DFT results

When L12 FeNi3 (space group Pm-3m) is calculated with GGA-PBE (remark: without LO-TO splitting), the top optical phonon is 269 cm-1.